* CsGeFI2 [P4/mmm, tetragonal]: GGA-PBEsol energy of formation -1.42 eV/atom
* Cs2SnI6 [Fm-3m], +1% uniaxial strain along [001]: GGA-PBEsol (remark: without LO-TO splitting) top optical phonon 157 cm-1
* In2GaNAs2 [Imm2]: GGA-PBE density of states within about 0.2 eV of the Fermi level 0.108 states/eV per atom, shear modulus (Hill average) 31.37 GPa, Young's modulus (Hill average) 81.10 GPa
* Sn5Ge3O8 [Cm], at 1.5 GPa: rev-vdW-DF2 longest distance from O to its first shell of neighbours 2.412 Å, change in volume -5.205 %
* ordered In0.5Sc0.5N [P3m1, trigonal], -1% uniaxial strain along [1-100]: GGA-PBEsol (remark: without LO-TO splitting) top optical phonon 564 cm-1
* anti-Ruddlesden-Popper Sr4Sb2O [I4/mmm]: GGA-PBEsol energy of formation -1.62 eV/atom
* ordered Sc0.25Ga0.5Al0.25N [P-42m, tetragonal]: GGA-PBEsol (remark: without LO-TO splitting) top optical phonon 692 cm-1
* Na3AgO [Pm-3m, cubic]: GGA-PBEsol energy of formation -0.62 eV/atom
* Rb3NbO8 [I-42m, tetragonal]: HSE06@PBE theoretical band gap 5.13 eV
* Ga2AlSb3 [Imm2], -2% uniaxial strain along [100]: GGA-PBEsol lattice constant a 4.255 Å, lattice constant b 13.02 Å, lattice constant c 6.177 Å, density 5.160 g/cm³, mean distance to the nearest neighbour 2.639 Å, shortest distance from Al to its first shell of neighbours 2.650 Å
* SrCdAsF [P4/nmm, tetragonal]: GGA-PBEsol density 5.954 g/cm³, mean distance to the nearest neighbour 2.624 Å, lattice constant a 4.254 Å, lattice constant c 9.062 Å, mean distance from the As site to its 4 nearest neighbours 2.751 Å
* Cd4ZnS3Se2 [R3m], +0.8% biaxial strain in the (0001) plane: r²SCAN lattice constant a 4.184 Å, lattice constant c 51.08 Å, density 4.948 g/cm³, mean distance to the nearest neighbour 2.533 Å, shortest distance from Se to its first shell of neighbours 2.446 Å, longest distance from Se to its first shell of neighbours 2.641 Å